Simulation summary

DFT-r2SCAN predicts that TlGd<sub>2</sub>Cu<sub>3</sub>S<sub>5</sub> (Cmcm) has a calculated min. direct gap of 1.71 eV and a calculated E<sub>g</sub> (with SOC) of 1.55 eV. DFT-HSE06 gives Zn<sub>4</sub>MnTe<sub>4</sub>Se (I-4) a calculated min. direct gap of 2.44 eV and a calculated E<sub>g</sub> (with SOC) of 2.24 eV. DFT-HSE06 gives Mn<sub>2</sub>VO<sub>9</sub> (P2<sub>1</sub>) a calculated min. direct gap of 2.10 eV. DFT-HSE06 gives RbCOF<sub>3</sub> (P2<sub>1</sub>/c) a calculated min. direct gap of 8.31 eV and a calculated E<sub>g</sub> (with SOC) of 8.31 eV. r2SCAN+rVV10 predicts that Se<sub>2</sub>S (P1) has a calculated min. direct gap of 1.49 eV. DFT-HSE06 gives Ba3Bi2PuO9 (P-3m1) a calculated min. direct gap of 0.99 eV. DFT-HSE06 predicts that Tl<sub>2</sub>CdGeS<sub>4</sub> (I-42m) has a calculated min. direct gap of 1.47 eV, a calculated E<sub>g</sub> (with SOC) of 1.25 eV and a calculated lowest direct energy gap with spin–orbit effects of 1.25 eV. DFT-HSE06 gives K<sub>2</sub>Tl<sub>2</sub>CdCl<sub>6</sub> (C2/m) a calculated min. direct gap of 4.64 eV, a calculated E<sub>g</sub> (with SOC) of 4.32 eV and a calculated lowest direct energy gap with spin–orbit effects of 4.43 eV. r2SCAN+U+rVV10 predicts that BeCoI4 (I-4) has a calculated min. direct gap of 2.31 eV and a calculated E<sub>g</sub> (with SOC) of 2.03 eV. DFT-HSE06 predicts that Sr<sub>4</sub>CaO<sub>5</sub> (I4/m) has a calculated min. direct gap of 4.98 eV and a calculated E<sub>g</sub> (with SOC) of 4.86 eV. DFT-HSE06 gives Rb<sub>4</sub>YbI<sub>6</sub> (R-3c) a calculated min. direct gap of 3.14 eV, a calculated E<sub>g</sub> (with SOC) of 2.50 eV and a calculated lowest direct energy gap with spin–orbit effects of 2.50 eV. GW (G₀W₀@r2SCAN) gives Sr<sub>2</sub>ScSbO<sub>6</sub> (P2<sub>1</sub>/c) a calculated min. direct gap of 6.56 eV, a quasiparticle residue at the top of the valence band of 0.78, a QP renormalization factor Z<sub>CBM</sub> of 0.83, a calculated E<sub>g</sub> (with SOC) of 6.57 eV and a calculated lowest direct energy gap with spin–orbit effects of 6.57 eV. DFT-HSE06 predicts that K2Pu3O8(SeO3)2 (P-1) has a calculated min. direct gap of 2.74 eV. DFT-HSE06 gives CsH<sub>3</sub>F<sub>4</sub> (R-3c) a calculated min. direct gap of 9.52 eV and a calculated E<sub>g</sub> (with SOC) of 9.51 eV. DFT-HSE06 gives AuSbCl<sub>6</sub> (P-1) a calculated min. direct gap of 2.13 eV, a calculated E<sub>g</sub> (with SOC) of 1.78 eV and a calculated lowest direct energy gap with spin–orbit effects of 2.03 eV. DFT-HSE06 predicts that Li<sub>2</sub>TlAlO<sub>4</sub> (I-42m) has a calculated min. direct gap of 3.06 eV, a calculated E<sub>g</sub> (with SOC) of 2.94 eV and a calculated lowest direct energy gap with spin–orbit effects of 3.08 eV.